Calculated properties

* amorphous indium-zinc oxide (2:1 In:Zn), O atom (bonded to 1 In and 2 Zn; 2.88 Å from the defect) at an O vacancy holding two H (charge 0; as two H on metals; the missing O was bonded to 4 In; nearest metals In at 2.1 Å, In at 2.3 Å, In at 2.4 Å, In at 2.8 Å and Zn at 3.7 Å): HSE06 on r2SCAN geometries (remark: such values missed their lab check; a learned potential made the glass) C_Q (e²qQ/h) of ¹⁷O 4.65 MHz
* amorphous gallium-zinc oxide (1:1 Ga:Zn), O atom (bonded to 2 Ga and 1 Zn; 2.69 Å from the defect) at interstitial H (charge -1; as H on metal; nearest metals Zn at 1.7 Å, Ga at 1.8 Å, Zn at 3.1 Å, Zn at 3.2 Å and Ga at 3.2 Å): r²SCAN (remark: such values missed their lab check; a learned potential made the glass; usually not the lowest form at this charge) C_Q (e²qQ/h) of ¹⁷O 4.43 MHz, asymmetry parameter of the nuclear quadrupole interaction 0.55
* non-crystalline In–Ga–Zn oxide with [In]:[Ga]:[Zn] = 1:4:1, O atom (bonded to 1 In, 1 Ga and 1 Zn; 3.25 Å from the defect) at an O vacancy holding one H (charge +1; as H on metal; the missing O was bonded to 1 In and 2 Ga; nearest metals Ga at 2.1 Å, In at 2.5 Å, Ga at 2.6 Å, Ga at 3.2 Å and Ga at 3.4 Å): r²SCAN (remark: such values missed their lab check; a learned potential made the glass) C_Q (e²qQ/h) of ¹⁷O 5.60 MHz, asymmetry parameter of the nuclear quadrupole interaction 0.43
* amorphous indium-gallium oxide (3:1 In:Ga), O atom (bonded to 4 In; 3.66 Å from the defect) at an O vacancy holding two H (charge +2; as one H on metal and a hydroxyl; the missing O was bonded to 3 In and 1 Ga; nearest metals In at 2.1 Å, Ga at 2.2 Å, In at 2.2 Å, In at 2.5 Å and In at 3.4 Å): r²SCAN (remark: such values missed their lab check; a learned potential made the glass) C_Q (e²qQ/h) of ¹⁷O -1.94 MHz, asymmetry parameter of the nuclear quadrupole interaction 0.52
* amorphous indium-zinc oxide (1:1 In:Zn), O atom (bonded to 2 In and 2 Zn; 3.15 Å from the defect) at an O vacancy (charge 0; the missing O was bonded to 1 In and 3 Zn; nearest metals In at 1.9 Å, Zn at 2.0 Å, Zn at 2.3 Å, Zn at 2.4 Å and In at 2.9 Å): LAK on r2SCAN geometries (remark: such values missed their lab check; a learned potential made the glass; it may ionize in a larger cell; the sign means little, as η is near 1) C_Q (e²qQ/h) of ¹⁷O 1.61 MHz
* amorphous In-Ga oxide (In:Ga = 2:1), O atom (bonded to 1 In and 2 Ga; 3.05 Å from the defect) at interstitial H (charge -1; as a hydroxyl; nearest metals In at 2.5 Å, In at 2.7 Å, In at 2.7 Å, In at 2.7 Å and In at 2.8 Å): LAK on r2SCAN geometries (remark: such values missed their lab check; a learned potential made the glass; metals trap two of the electrons, and in HSE06 such forms are almost never as stable as charge +1; includes a lasting rearrangement of the glass) C_Q (e²qQ/h) of ¹⁷O 4.54 MHz
* amorphous indium-zinc oxide (1:5 In:Zn), O atom (bonded to 1 In and 3 Zn; 2.86 Å from the defect) at interstitial H (charge -1; as a hydroxyl; nearest metals Zn at 2.3 Å, Zn at 2.3 Å, Zn at 2.5 Å, Zn at 2.5 Å and In at 2.6 Å): HSE06 on r2SCAN geometries (remark: such values missed their lab check; a learned potential made the glass; it may ionize in a larger cell; metals trap two of the electrons, and in HSE06 such forms are almost never as stable as charge +1) C_Q (e²qQ/h) of ¹⁷O 2.70 MHz
* amorphous-phase In₂O₃, O atom (neighbours In at 2.13 Å (which has 5 O), In at 2.15 Å (6 O), In at 2.25 Å (5 O), In at 2.35 Å (6 O); 2.44 Å from the defect) at an O vacancy holding one H (charge +1; as H on metal; the missing O was bonded to 4 In; nearest metals In at 2.3 Å, In at 2.4 Å, In at 2.5 Å, In at 2.6 Å and In at 3.5 Å): LAK on r2SCAN geometries (remark: such values missed their lab check; a learned potential made the glass) C_Q (e²qQ/h) of ¹⁷O 2.26 MHz, asymmetry parameter of the nuclear quadrupole interaction 0.65
* non-crystalline In–Ga–Zn oxide with [In]:[Ga]:[Zn] = 5:1:3, O atom (bonded to 1 In, 1 Ga and 1 Zn at 1.87 to 2.07 Å), defect-free quenched configuration #5: r²SCAN (remark: such values missed their lab check; a learned potential made the glass) C_Q (e²qQ/h) of ¹⁷O 5.17 MHz, asymmetry parameter of the nuclear quadrupole interaction 0.56
* non-crystalline In–Ga–Zn oxide with [In]:[Ga]:[Zn] = 3:1:1, O atom (neighbours Zn at 1.90 Å (which has 4 O), Zn at 1.91 Å (5 O), In at 2.01 Å (4 O); 1.8 Å from the defect) at an O vacancy with one H 4.0 Å away (charge -1; as H on metal; the missing O was bonded to 2 In and 2 Zn; the metals nearest to the vacant site are Ga at 1.6 Å, In at 1.6 Å, Zn at 2.1 Å, Ga at 3.2 Å and Zn at 3.4 Å): LAK on r2SCAN geometries (remark: such values missed their lab check; a learned potential made the glass; it may ionize in a larger cell; metals trap two of the electrons, and in HSE06 such forms are almost never as stable as charge +1) C_Q (e²qQ/h) of ¹⁷O 5.04 MHz, asymmetry parameter of the nuclear quadrupole interaction 0.17
* amorphous gallium-zinc oxide (2:1 Ga:Zn), O atom (bonded to 3 Ga; 3.71 Å from the defect) at interstitial H (charge -1; as H on metal; nearest metals Ga at 1.7 Å, Ga at 1.8 Å, Zn at 2.7 Å, Zn at 3.0 Å and Ga at 3.1 Å): HSE06 on r2SCAN geometries (remark: such values missed their lab check; a learned potential made the glass; usually not the lowest form at this charge) C_Q (e²qQ/h) of ¹⁷O 5.33 MHz
* amorphous In-Ga-Zn oxide (In:Ga:Zn = 1:3:6), O atom (bonded to 2 Ga and 1 Zn at 1.83 to 1.96 Å), defect-free, quenched sample 6: r²SCAN (remark: such values missed their lab check; a learned potential made the glass) C_Q (e²qQ/h) of ¹⁷O 5.12 MHz, asymmetry parameter of the nuclear quadrupole interaction 0.51